N on O's site in amorphous In-Ga-Zn oxide (In:Ga:Zn = 1:1:2), at an O site originally bonded to Ga at 1.92 Å, Zn at 1.94 Å, Zn at 2.03 Å, In at 2.20 Å, Fermi level at the conduction band minimum, against ½N2 and ½O2 by HSE06 hybrid DFT (remark: a learned potential made the glass; not checked against measurements, and a related check on crystals missed; a single hole may be bound too weakly; one site in one model) -> formation energy at charge 0 4.95 eV
H-covered Si(001)-2×1, strained by −3.0% in its plane, neutral Sb atom on Si's site, 2.22 nm² cell by r2SCAN+rVV10 (remark: this method missed its lab check; a state is metallic, and so sensitive to the k-mesh) -> segregation energy from the ninth atomic layer to the top atomic layer (negative if favourable) 0.32 eV, segregation energy from the ninth atomic layer to the second atomic layer (negative if favourable) 0.02 eV, segregation energy from the ninth atomic layer to the third atomic layer (between the dimer rows) (negative if favourable) 0.02 eV, segregation energy from the ninth atomic layer to the third atomic layer (under a dimer row) (negative if favourable) 0.08 eV, segregation energy from the ninth atomic layer to the fourth atomic layer (between the dimer rows) (negative if favourable) -0.06 eV, segregation energy from the ninth atomic layer to the fourth atomic layer (under a dimer row) (negative if favourable) 0.14 eV
bare Si(100) in the p(2×2) buckled-dimer reconstruction, O atom (bonded to H and C, and to Si of the surface) of intact adsorbed MeOH, areal coverage of 0.85 per square nanometer by r2SCAN ΔSCF on r2SCAN+rVV10 geometries (remark: not checked against measurements) -> ΔBE(O 1s) vs. O bonded to H and C in MeOH(g) 0.95 eV, initial-state part of the O 1s shift (relative to O bonded to H and C in gaseous MeOH) 3.99 eV, final-state (screening) part of the O 1s shift (relative to O bonded to H and C in gaseous MeOH) -3.04 eV
O abstraction from HCOOH* to give CHOH* and O* on Ru(0001) bearing 1.3 PhEt per nm², 1.59 nm² cell, PhEt: ethylbenzene by harmonic transition-state theory on RPBE//rev-vdW-DF2 (remark: any barrier to entering the layer is left out) -> base-10 logarithm of the reaction probability per incident gas molecule at 300 °C, if not blocked by the layer -12.9
the first transition state in the aqueous cleavage of the Si-N bond of Si(NHSiH3)3-NH2 (a cluster model of silicon nitride) by water (helped by ethylenediamine), 3 further explicit waters, etchant at 1 mol/L, associative path; at this point: Si-O forms and H transfer by B3LYP-D4/C-PCM -> Si–N distance to the leaving group 1.758 angstrom, imaginary frequency (absolute value) 812 1/cm, incipient Si–O bond length 1.934 angstrom, ∠(incoming group···central atom–leaving group) 86 degrees
amorphous oxide with a metal composition of In:Ga:Zn = 3:1:2, Ga atom (bonded to 4 O; 3.64 Å from the defect) at interstitial H (charge -1; as H on metal; nearest metals Zn at 1.8 Å, In at 1.9 Å, In at 2.8 Å, Zn at 3.1 Å and Ga at 3.3 Å) by HSE06 on r2SCAN geometries (remark: such values missed their lab check; a learned potential made the glass; usually not the lowest form at this charge) -> ⁷¹Ga quadrupole coupling constant (C_Q) 26.4 MHz
bare TiN(100), C atom (bonded to 2 H and 2 C; one of 2 alike) of intact adsorbed tricarbonyl(1,3-cyclohexadiene)ruthenium, coverage 0.86 per nm² by r2SCAN ΔSCF on r2SCAN+rVV10 geometries (remark: not checked against measurements; the hole is probably overscreened in this small cell; a charge-transfer final state, so the main line may lie higher) -> core-level C 1s binding-energy shift (relative to C bonded to 2 H and 2 C in gaseous Ru(chd)(CO)3, after adding the adsorbate-free surface's work function) -2.23 eV, final-state (screening) part of the C 1s shift (relative to C bonded to 2 H and 2 C in gaseous Ru(chd)(CO)3, after adding the adsorbate-free surface's work function) -1.31 eV
bare Pt(111) following bromine adsorption, 15.0 × 10¹⁴ cm⁻² Br added, removal of one surface atom as PtBr4(g), 0.80 nm² supercell by r2SCAN+rVV10 (remark: not checked against measurements; a rebuilt layer, which a real surface needn't reach; an upper bound) -> energy required for removal at the least strongly held site found, any ligands being taken from the surface 3.20 eV